Calculated properties

According to r²SCAN+rVV10 on rev-vdW-DF2 geometries, an ordered monolayer of C6H6O (R-OH → RO* + H*, R = phenyl, H* on a surface anion) on bare rutile SnO2(110) (4.66 molecules per nm², 2 per cell) (remark: not checked against measurements; sensitive to the slab's thickness) has a SAM formation energy per molecule vs the unfunctionalized surface and gas-phase precursor (negative if exothermic) of -1.87 eV. According to BEEF-vdW on rev-vdW-DF2 geometries, an ordered monolayer of the thiol C11H24S (R-SH → RS* + ½ H2, R = undecyl) on bare Al(111) surface (surface density 3.63 molecules per nm², 1 in each cell) (remark: not checked against measurements; a thicker slab binds a little more weakly) has a SAM formation energy per molecule vs the unfunctionalized surface and gas-phase precursor (negative if exothermic) of -1.82 eV. At the rev-vdW-DF2 level, an ordered monolayer of the alkyne C20H38 (R-C≡CH → RCC* + ½ H2, R = octadecyl) on bare Co(0001) surface (surface density 3.81 molecules per nm², 1 in each cell) (remark: not checked against measurements) shows a SAM formation energy per molecule vs the unfunctionalized surface and gas-phase precursor (negative if exothermic) of -3.50 eV, a reaction energy per unit area relative to the uncoated surface and gas-phase molecules (negative = favorable) of -13.3 eV/nm² and a Φ_bare of 5.22 eV. According to r²SCAN+rVV10 on rev-vdW-DF2 geometries, an ordered monolayer of the carboxylic acid C13H26O2 (R-COOH → RCOO* + H*, R = dodecyl, H* on a surface anion) on bare GaN(10-10) (3.04 molecules per nm², 1 per cell) (remark: not checked against measurements) has a SAM formation energy per molecule vs the unfunctionalized surface and gas-phase precursor (negative if exothermic) of -4.59 eV. At the r²SCAN+rVV10 on rev-vdW-DF2 geometries level, an ordered monolayer of the sulfonic acid C10H5F17O3S (R-SO3H → RSO3* + ½ H2, R = 1H,1H,2H,2H-perfluorodecyl) on bare Cu(100) (2.63 molecules per nm², 1 per cell) (remark: not checked against measurements) shows a SAM formation energy per molecule vs the unfunctionalized surface and gas-phase precursor (negative if exothermic) of -2.56 eV and a Φ_bare of 4.66 eV. According to optB88-vdW on rev-vdW-DF2 geometries, an ordered monolayer of the carboxylic acid C8H8O2 (R-COOH → RCOO* + H*, R = benzyl, H* on a surface anion) on unpassivated (101̄0) face of wurtzite ZnO (surface density 3.98 molecules per nm², 2 in each cell) (remark: not checked against measurements) has a SAM formation energy per molecule vs the unfunctionalized surface and gas-phase precursor (negative if exothermic) of -2.77 eV. At the rev-vdW-DF2 level, an ordered monolayer of the sulfonic acid C6H6O3S (R-SO3H → RSO3* + H*, R = phenyl, H* on a surface anion) on unfunctionalized MgO(100) (surface density 3.25 molecules per nm², 2 in each cell) (remark: not checked against measurements) shows a SAM formation energy per molecule vs the unfunctionalized surface and gas-phase precursor (negative if exothermic) of -2.27 eV and a reaction energy per unit area relative to the uncoated surface and gas-phase molecules (negative = favorable) of -7.4 eV/nm². At the rev-vdW-DF2 level, an ordered monolayer of the carboxylic acid C8H8O2 (R-COOH → RCOO* + H*, R = benzyl, H* on a surface anion) on bare Cu2O(111) (3.23 molecules per nm², 1 per cell) (remark: not checked against measurements; a non-stoichiometric surface may be more stable; protons moved, so the layer isn't quite the equation's product; includes a rearrangement of the surface) shows a SAM formation energy per molecule vs the unfunctionalized surface and gas-phase precursor (negative if exothermic) of -1.88 eV and a reaction energy per unit area relative to the uncoated surface and gas-phase molecules (negative = favorable) of -6.1 eV/nm².